| formula | space group | theory | result |
|---|---|---|---|
| ordered HfIn0.8Al0.2 | P4/mmm | r²SCAN | average Hf Bader charge 0.75 e; average In Bader charge -0.78 e; average Al Bader charge -0.65 e |
| SrPb(OH)2Br2 | Cm | r2SCAN shifted to the HSE06 gap + SOC | n_∞ 1.96; ε_∞ 3.84; index of refraction n for 589 nm light 2.03; zero-frequency electronic birefringence Δn(0) 0.108; Δn(589 nm) 0.136; Abbe number (ν_d) 19 |
| SrCaAg3 | Cmcm | r²SCAN | cell volume per atom 26.8 Å^3/atom |
| AlFeF6 | P-31c | r2SCAN+U | cell volume per atom 11.0 Å^3/atom |